Computed values

The band of the bend of OH bonded to Si (the highest in wavenumber of 3 such; one mode per cell) at the reacting site before the step O-H* + (O)2Hf(C5H5)(NMe2)* → (O)3Hf(C5H5)* + HNMe2 (earlier: HfCp(NMe2)3 binds at O-H and loses NMe2 as HNMe2, then the grafted group loses NMe2 as HNMe2 to another O-H) on amorphous SiO2 with 4.1 OH per nm² (1.5 nm² cell) was studied in DFT (PBEsol) (remark: not checked against measurements; one small patch, and a learned potential made the glass; rough, from few k-points), where its infrared band strength per cell, summed over the two in-plane axes equals 82 km/mol.

The band of the symmetric C-H stretch of CH2 bonded to C and Si (mixed with the symmetric C-H stretch of CH3 bonded to O; one mode per cell) at the reacting site after the step N-H* + Si(nPr)(OMe)3 → N-Si(nPr)(OMe)2* + MeOH on β-Si3N4(0001) covered with NH2 (6.0 nm⁻²) and NH (6.0 nm⁻²) (1.5 nm² supercell) was studied in r2SCAN+rVV10 (remark: not checked against measurements; the product may have lower forms), where its absolute IR intensity A per cell (E-field perpendicular to the surface) equals 3.2 km/mol.

The band of the umbrella of CH3 bonded to C (3 modes per cell) at the reacting site before the step O-H* + O-SiH2(NHtBu)* → (O)2SiH2* + tBuNH2 (earlier: SiH2(NHtBu)2 binds at O-H and loses NHtBu as tBuNH2) on OH-terminated amorphous InGaZnO4 (6.9 OH nm⁻²) (1.2 nm² supercell) was studied in r2SCAN+rVV10 (remark: not checked against measurements; one small patch, and a learned potential made the glass), where its absolute IR intensity A per cell (E-field perpendicular to the surface) equals 12 km/mol.

The band of the antisymmetric C-H stretch of CH3 bonded to Ge (2 modes per cell) at the reacting site before the step CH3* + H* → CH4(g) (at two bonded surface atoms (Ge-CH3 and Ge-H)) on (110)-oriented silicon with hydrogen surface termination outside the reaction site (1.3 nm² supercell) was studied in r2SCAN+rVV10 (remark: not checked against measurements), where its absolute IR intensity A per cell (E-field perpendicular to the surface) equals 0.4 km/mol.